{"formula": "vacancy-ordered double perovskite cesium tin(IV) iodide(111) slab", "case": "13.3 Å thick film", "xc": "DFT (PBEsol)", "specific surface energy [J m⁻²]": 0.1}
{"formula": "IrNiPt6Si8", "sg": "Cm, no. 8", "xc": "revTPSS", "electronic DOS in a window of about ±0.4 eV centered on the Fermi energy [states/eV per atom]": 0.249}
{"formula": "Ti3NbN4", "sg": "I4/mmm", "xc": "optB88-vdW", "remark": "doubtful: it includes the strain energy of another functional's geometry", "formation energy per atom [eV/atom]": -1.8}
{"formula": "cubic Laves phase LuAl2", "sg": "Fd-3m", "case": "neutral Al vacancy, 24-atom cell", "xc": "r2SCAN meta-GGA", "electronic DOS in a window of about ±0.4 eV centered on the Fermi energy [states/eV per atom]": 0.549}
{"formula": "rutile molybdenum dioxide", "sg": "P42/mnm, no. 136", "xc": "DFT (PBEsol)", "formation energy per atom [eV/atom]": -1.8, "observed": "formation enthalpy -130 kcal/mol (tetragonal, TiO2 type, 298 K)"}
{"formula": "InBiSb2Te6", "sg": "Cm, no. 8", "xc": "PBE+D3(BJ)", "average volume per atom [A^3/atom]": 32}
{"formula": "AlGaN2", "sg": "P3m1, no. 156", "case": "point defect C_N (next to 3 Al and 1 Ga), on 1 of 18 sublattice sites", "xc": "r2SCAN meta-GGA", "remark": "doubtful: it includes the strain energy of another functional's geometry", "substitutional energy [eV]": 4.8}
{"formula": "Zr4SrBa3O12", "sg": "Pm, no. 6", "xc": "SevenNet-l3i5 (machine-learned potential)", "isotropic aggregate V_S [km s⁻¹]": 3.658, "θ_D from the mean sound velocity [K]": 489.8}
{"formula": "GeSi13", "sg": "Cm, no. 8", "case": "point defect Ge_Si[0] (site 1 of 13), 42-atom host supercell, Si-rich regime", "xc": "DFT (PBE)", "remark": "doubtful: it includes the strain energy of another functional's geometry", "energy of formation [eV]": -0.1}
{"formula": "AlGaSb2", "sg": "R3m, no. 160", "case": "point defect V_Sb[0] (next to 3 Al and 1 Ga), 28 atoms per supercell", "xc": "PBE+D3(BJ)", "remark": "doubtful", "total spin moment per cell [μB]": 0.500, "highest spin magnetic moment among all atomic sites [μB]": 0.168}
{"formula": "MoSeTe", "sg": "P-6m2, no. 187", "case": "point defect Bi_Mo (next to 6 Se), on 1 of 8 sublattice sites", "xc": "DFT-LDA", "calculated occupied-unoccupied gap [eV]": 0.000}
{"formula": "CdO", "sg": "P42/mnm", "case": "(001) surface, 7.2 Å film", "xc": "PBEsol+D3", "VBM depth below vacuum [eV]": 5.5}